Computed values

| Crystal | Space group | Case | Theory | Remark | Highest-frequency Γ mode without LO–TO splitting [cm^-1] | expt. |
|---|---|---|---|---|---|---|
| rhombohedral MgAlPSe | R3m | - | r2SCAN meta-GGA | without LO-TO splitting | 409 | - |
| 4H-Ge | - | -2.4% uniaxial strain parallel to [112̄0] | SG4 | without LO-TO splitting | 292 | unstrained Ge (diamond, Fd-3m): highest zone-centre phonon 300.7 cm⁻¹ (single crystal, 298 K, Raman scattering) |
| Ni5Al3 | Cmmm | -1% biaxial strain in the (100) plane | EAM (force field) | without LO-TO splitting | 417 | - |
| monoclinic ReSeTe | Pm | - | rVV10 | without LO-TO splitting | 243 | - |
| trigonal Al₆PAs₄Sb | P3m1 | - | PET-OMat-S (machine-learned potential) | without LO-TO splitting | 417 | - |
| tetragonal CuIn₄AlS₈ | P4̄2m | at the lattice parameters of CuIn₄AlSe₈ | DFT (PBEsol) | without LO-TO splitting | 406 | - |
| tetragonal PdCuPO | P4/nmm | - | r2SCAN meta-GGA | without LO-TO splitting | 508 | - |
| hexagonal BaSiTeO₆ | P6̄c2 | - | r2SCAN meta-GGA | without LO-TO splitting | 815 | - |
| Cd2HgZnSe4 | R3m | - | PET-MAD-S 1.6 (machine-learned potential) | without LO-TO splitting | 218 | - |
| L12 ZnPt₃ | Pm3̄m | at the lattice parameters of CoPt₃ | HSE06 hybrid DFT | without LO-TO splitting | 202 | - |
| rhombohedral B₆O | R3̄m | 6 GPa | DFT (PBEsol) | without LO-TO splitting | 1191 | - |
| hexagonal Zr₄AsO₂S | P6̄m2 | - | DFT (PBEsol) | without LO-TO splitting | 406 | - |